formula, functional, remark, length of the breaking Si-I bond in the transition state [Å], "absolute value of the transition-state imaginary frequency, frozen slab [1/cm]", net adsorbate charge at the transition state from Bader analysis [e], zero-point energy correction to the forward activation energy [eV]
dissociation of adsorbed SiH2I into adsorbed SiH2 and I on Mo/Si-terminated tetragonal MoSi2(110), rev-vdW-DF2, -, 4.01, 91, -0.43, -0.03
"decomposition SiCl2I2* → SiCl2I* + I* over Si-terminated IrSi(011), indexed with b < a < c", rev-vdW-DF2, DFT didn't follow the whole path, 2.70, 34, -0.12, -0.02